Computed values

DFT (r2SCAN) predicts that tetragonal Al₂CuTi (P4/mmm, #123) has a mass density of 4.75 g/cc, an energy above the lowest-energy combination of other phases of -4 meV per atom, an atomization energy per atom of 4.35 eV atom⁻¹ and a Fermi-level density of states of 0.43 per eV per atom.

DFT (r2SCAN) predicts that TiVGeC (P63mc) has a mass density of 6.10 g/cc, an energy above the lowest-energy combination of other phases of 11 meV per atom, an atomization energy per atom of 5.92 eV atom⁻¹ and a Fermi-level density of states of 0.43 per eV per atom.

r²SCAN+rVV10 gives orthorhombic Ga₃YSrO₇ (Cmm2, #35) a mass density of 5.07 g/cc, an energy above the lowest-energy combination of other phases of 36 meV per atom and an atomization energy per atom of 5.66 eV atom⁻¹.

DFT (r2SCAN) gives monoclinic Ir₂Sc₆O (P2₁/c, #14) a mass density of 6.66 g/cc, an energy above the lowest-energy combination of other phases of 35 meV per atom, an atomization energy per atom of 5.87 eV atom⁻¹ and a Fermi-level density of states of 0.72 per eV per atom.

DFT (r2SCAN) gives rhombohedral Y₆TeO₁₂ (R3̄, #148) a mass density of 5.49 g/cc, an energy above the lowest-energy combination of other phases of -42 meV per atom and an atomization energy per atom of 6.62 eV atom⁻¹.

DFT (r2SCAN) predicts that cubic Y₂CaO₄ (Fd3̄m, #227) has a mass density of 4.23 g/cc, an energy above the lowest-energy combination of other phases of 56 meV per atom and an atomization energy per atom of 6.72 eV atom⁻¹.

DFT (r2SCAN) gives cubic GaCuLi₂ (F4̄3m, #216) a mass density of 4.61 g/cc, an energy above the lowest-energy combination of other phases of -5 meV per atom, an atomization energy per atom of 2.72 eV atom⁻¹ and a Fermi-level density of states of 0.30 per eV per atom.

DFT (r2SCAN) predicts that MgRh2P (Cmcm) has a mass density of 7.63 g/cc, an energy above the lowest-energy combination of other phases of 43 meV per atom, an atomization energy per atom of 4.73 eV atom⁻¹ and a Fermi-level density of states of 0.38 per eV per atom.

DFT (r2SCAN) predicts that tetragonal AlGa₂Mn₃ (P4/mmm, #123) has a mass density of 6.50 g/cc, an energy above the lowest-energy combination of other phases of 2 meV per atom, an atomization energy per atom of 3.42 eV atom⁻¹ and a Fermi-level density of states of 0.34 per eV per atom.

DFT (r2SCAN) predicts that tetragonal Al₇ZnSr₂ (P4mm, #99) has a mass density of 3.31 g/cc, an energy above the lowest-energy combination of other phases of -4 meV per atom, an atomization energy per atom of 3.31 eV atom⁻¹ and a Fermi-level density of states of 0.20 per eV per atom.

DFT (r2SCAN) predicts that rhombohedral V₂TiC₂ (R3̄m, #166) has a mass density of 5.46 g/cc, an energy above the lowest-energy combination of other phases of 5 meV per atom, an atomization energy per atom of 6.58 eV atom⁻¹ and a Fermi-level density of states of 0.29 per eV per atom.

DFT (r2SCAN) gives A-site-ordered perovskite Ru₄Cu₃LaO₁₂ a mass density of 7.37 g/cc, an energy above the lowest-energy combination of other phases of 9 meV per atom, an atomization energy per atom of 5.12 eV atom⁻¹ and a Fermi-level density of states of 0.36 per eV per atom.

In the lab, RbMnBr3 (CsNiCl3 type, P63/mmc) shows a density of 3.98 g/cm³ (298 K, pycnometry). r²SCAN+U+rVV10 predicts that RbMnBr3 (P63cm) has a mass density of 4.11 g/cc and an energy above the lowest-energy combination of other phases of -17 meV per atom.

r²SCAN+U gives Li5Ni2(PO4)3 (P-1) a mass density of 3.16 g/cc and an energy above the lowest-energy combination of other phases of 59 meV per atom.

DFT (r2SCAN) gives orthorhombic InCo₂Gd (Pmma, #51) a mass density of 8.79 g/cc, an energy above the lowest-energy combination of other phases of 39 meV per atom, an atomization energy per atom of 4.24 eV atom⁻¹ and a Fermi-level density of states of 0.60 per eV per atom.

DFT (r2SCAN) gives orthorhombic Co₂Si₃ (Pcca, #54) a mass density of 5.73 g/cc, an energy above the lowest-energy combination of other phases of 243 meV per atom, an atomization energy per atom of 4.88 eV atom⁻¹ and a Fermi-level density of states of 0.44 per eV per atom.